Calculated properties

[r²SCAN+rVV10] Na3HTe [Pm-3m]: net spin moment = 0.0 μB per atom
[r2SCAN meta-GGA] LiYPt2As2 [P63/mmc]: net spin moment = 0.0 μB per atom
[r2SCAN meta-GGA] cubic RhTcSc₂ [Fm3̄m, No. 225]: net spin moment = 0.0 μB per atom
[GGA-PBE] YScRh2B4 [Pmn21]: net spin moment = 0.0 μB per atom
[r2SCAN meta-GGA] monoclinic MoRbO₃F [P2₁/m, No. 11]: net spin moment = 0.0 μB per atom
[r²SCAN+D4] PaNS [P4/nmm]: net spin moment = 0.0 μB per atom
[r2SCAN meta-GGA] trigonal Ga₂CaH₂ [P3̄m1, No. 164]: net spin moment = 0.0 μB per atom
[r2SCAN meta-GGA] trigonal Nb₈TiC₈ [P3̄1m, No. 162]: net spin moment = 0.0 μB per atom
[r2SCAN meta-GGA] rhombohedral SbIO₆ [R3̄, No. 148]: net spin moment = 0.0 μB per atom
[r²SCAN+D4] P2Se2S [P1]: net spin moment = 0.0 μB per atom
[r²SCAN+rVV10] trigonal Nb₂InCS₂ [P3̄m1, No. 164]: net spin moment = 0.0 μB per atom
[r²SCAN+rVV10] orthorhombic GeTe [Cmc2₁, No. 36]: net spin moment = 0.0 μB per atom